| compound | symmetry | theory | interstitial electron count per f.u. |
|---|---|---|---|
| Y$_{3}$PdO | Cmcm | r2SCAN | 0.15 |
| Zr$_{4}$Ti$_{3}$ | P6$_{3}$/m | r2SCAN | 0.09 |
| Zr$_{5}$Ru$_{3}$ | P4/mmm | r2SCAN | 0.25 |
| Ca$_{4}$Cu | C2/m | r2SCAN | 0.29 |